DFT results

crystal	space group	case	functional	remark	result	experiment
ordered Sn0.5Ge0.5S	No. 14	-	r²SCAN+rVV10	-	calculated band gap 1.26 eV	-
Fe2Ir5Ni2	No. 12	(100) face, 10.5 Å film	HISS	not the ground state; doubtful: it includes the strain energy of another functional's geometry	surface energy 2.95 J/m2	-
keithconnite (Pd20Te7)	-	Cl atom occupying a Te lattice site (12-fold site), 1 in 14	rMS-RPBEl	doubtful: it includes the strain energy of another functional's geometry	substitution energy 2.48 eV	-
chromium nitride (CrN)	No. 194	(11-20) face, 5.3 Å film	DFT (LDA)	-	density of states within about 0.2 eV of the Fermi level 0.804 states/eV per atom; spin polarisation near the Fermi level 2.93 %; largest spin moment on one atom 1.019 μB	-
BaPt4Si4	I4/m	-	MACE-MPA-0 (machine-learned potential)	-	lowest optical phonon at the zone centre (negative if imaginary) 38.99 cm⁻¹	-
Ba2ZnIn3Ga4	No. 115	neutral vacancy on the Ga sublattice (site 1 of 3), 30-atom cell, from the pure elements	DFT-HSE06	doubtful: it includes the strain energy of another functional's geometry	formation energy 0.69 eV	-
Ag2Nb3Se6Te	No. 38	(010) face, 10.2 Å film	MACE-MPA-0 (machine-learned potential)	-	surface energy 0.66 J/m2	-
RuCoCu	No. 164	(10-10) face, 8.9 Å film	HSE12	-	net magnetic moment 1.13 μB/atom	-
Y2CoNiO6	No. 148	Mg atom occupying a Ni lattice site, 1 in 4	DFT-HSE06	-	substitution energy -2.51 eV	-
Ti2GaN MAX phase	-	Nb atom occupying a Ti lattice site, 1 in 16	SG4	-	density of states within about 0.4 eV of the Fermi level 0.435 states/eV per atom	-
Fe3Co2Pt4Ni	No. 25	(110) face, 8.6 Å film	HSE12s	-	work function 4.68 eV	-
C40 tantalum disilicide	-	Li atom occupying a Si lattice site, 16.7% Li	DFT-PBEsol	-	density of states within about 0.4 eV of the Fermi level 0.505 states/eV per atom	-
CaYNi2As2	No. 194	-	DFT-r2SCAN	-	lattice constant a 4.012 Å; lattice constant c 16.13 Å	-
Ag2HgSnS4	Pmn21	V substituting for Sn, 1 in 4	r²SCANh	-	calculated widest gap near the Fermi level 1.194 eV; calculated gap between filled and empty levels 1.194 eV; net spin moment of the cell 1 μB; largest spin moment on one atom 1.048 μB	undoped Ag2HgSnS4 (wurtzite-stannite, Pmn21): band gap 1.32 eV
PdCu5Zn6	No. 65	-	HISS	-	calculated band gap 0.00 eV	-
Nb4Rh	No. 166	(0001) face, 13.8 Å film	rev-vdW-DF2	-	calculated band gap 0.00 eV	-